Calculated properties

(100) WGeSi surface (I4mm, no. 107), 11.4 Å thick by optB86b-vdW → DOS near EF (about ±0.2 eV) 0.528 states/eV per atom
HfZrN2 (P-6m2), (11-20) surface, 4.7 Å film by PBEsol → DOS near EF (about ±0.2 eV) 0.654 states/eV per atom
rock-salt TiC (Fm-3m), (110) surface, 10.7 Å film by vdW-DF → DOS near EF (about ±0.2 eV) 0.350 states/eV per atom
TiCo (Pm-3m), (110) surface, 10.4 Å film by PBEsol (remark: doubtful) → DOS near EF (about ±0.2 eV) 0.900 states/eV per atom, largest atomic spin magnetic moment 0.014 μ_B
(010) Pd7Ga3 surface (C2/m, no. 12), 6.2 Å thick by vdW-DF → DOS near EF (about ±0.2 eV) 0.366 states/eV per atom
TaSn2S3Se3 (Cm, no. 8), freestanding sheet, thickness of 2 layers by optB86b-vdW → DOS near EF (about ±0.2 eV) 0.213 states/eV per atom
(101) Ni2B surface (I4/mcm, no. 140), 8.0 Å thick by vdW-DF-cx → DOS near EF (about ±0.2 eV) 0.611 states/eV per atom
ordered W0.5Mo0.5Ge, (10-10)-cut slab, t ≈ 8 Å, outermost Ge atoms replaced with P by PBEsol → DOS near EF (about ±0.2 eV) 0.820 states/eV per atom
(010) ZrTiNbN3 surface (Imm2, no. 44), 6.6 Å thick by PBEsol → DOS near EF (about ±0.2 eV) 0.362 states/eV per atom
Ga2NAs (R3m, no. 160) by PBE → DOS near EF (about ±0.2 eV) 0.137 states/eV per atom, average Fermi velocity 4.139 10⁵ m/s
(110) B2 RuTi surface, 10.9 Å thick by revPBE → DOS near EF (about ±0.2 eV) 0.691 states/eV per atom
LaRh2As2 (P4/nmm, no. 129) by PBE → DOS near EF (about ±0.2 eV) 0.701 states/eV per atom
ordered CuIn0.5Al1.5 (Fmm2, no. 42) by PW91 → DOS near EF (about ±0.2 eV) 0.358 states/eV per atom
TaPtS3Se (Pm) by PBE+D3(BJ) → DOS near EF (about ±0.2 eV) 0.559 states/eV per atom
(10-10) ZrTa2C3 surface (P-3m1, no. 164), 8.3 Å thick by PBEsol → DOS near EF (about ±0.2 eV) 0.341 states/eV per atom
(100) WRuO4 surface (Cmmm, no. 65), 6.8 Å thick by RPBE → DOS near EF (about ±0.2 eV) 0.626 states/eV per atom
(110) MnZn surface (Pm-3m, no. 221), 4.2 Å thick by WC → DOS near EF (about ±0.2 eV) 1.420 states/eV per atom, DOS spin polarization near EF -68.49 %, largest atomic spin magnetic moment 3.134 μ_B
Pb, (0001)-cut slab, film thickness ~12 Å by MS2 → DOS near EF (about ±0.2 eV) 0.512 states/eV per atom
Al2Cu, (001)-cut slab, parent-cubic {111} orientation, thickness of about 13 Å, with replacement of the outermost copper by rhodium by r2SCAN → DOS near EF (about ±0.2 eV) 0.377 states/eV per atom
Fe3Pt, (111)-cut slab, film thickness ~9 Å by PBEsol → DOS near EF (about ±0.2 eV) 1.207 states/eV per atom, largest atomic spin magnetic moment 2.895 μ_B
MoC (P63/mmc, no. 194) by PBEsol → DOS near EF (about ±0.2 eV) 0.377 states/eV per atom
AuCuSn2 (P-6m2, no. 187) by PBEsol → DOS near EF (about ±0.2 eV) 0.345 states/eV per atom
(010) PtNiSi2 surface (Pmc21, no. 26), 11.6 Å thick by AM05 → DOS near EF (about ±0.2 eV) 0.481 states/eV per atom
CoPtSi4 (R-3m), (11-20) surface, 7.8 Å film by r2SCAN → DOS near EF (about ±0.2 eV) 0.390 states/eV per atom